First-principles data

CO₂ on η2-CuAl(001), Al/Cu termination, axes chosen so that b < c < a
functional: optB88-vdW//rev-vdW-DF2
remark: the same calculation in rev-vdW-DF2 missed its lab check on binding energies
harmonic free energy of adsorption at 10 Pa (200 °C): -0.52 eV
harmonic free energy of adsorption at 10 Pa (300 °C): -0.26 eV
harmonic free energy of adsorption at 10 Pa (400 °C): -0.01 eV